{"compound": "bare GaN (10-10) substrate", "system": "surface Ga atom (bonded to H and 3 N; 0.1 Å above the adsorbate-free surface's top heavy atom; one of 2 alike) beside reacted trisilylamine (split into H7NSi3 (on N) and 2 × H (on Ga)), areal coverage of 1.01 per square nanometer", "method": "r²SCAN+rVV10", "remark": "other products may be lower", "bond length Ga-H [Å]": 1.55, "shortest bond length Ga-N [Å]": 1.94, "longest bond length Ga-N [Å]": 2.05}